* surface obtained by adding 1.2 Cl atoms per nm² to bare W(110), recoil ejection of WCl from the surface, 11.95 eV outward recoil normal to the surface applied to all of WCl including shared ligands, one trajectory, 10 W-W and 2 Cl-W bonds to the surface, W 1.91 Å below the highest atom, A = 0.85 nm², T = 0 K: r²SCAN molecular dynamics WCl kinetic energy perpendicular to the surface at 175.95 fs 1.01 eV, WCl kinetic energy perpendicular to the surface at 242.75 fs 0.39 eV, WCl kinetic energy perpendicular to the surface at 349.92 fs 0.17 eV